Simulation summary

r2SCAN run on CoGeMgRu(110) surface (space group F-43m, No. 216), 14.6 Å film finished: average nearest-neighbor distance = 2.519 Å, separation of the film's two opposite outermost atomic planes = 13.42 Å, shortest interatomic contact = 2.434 Å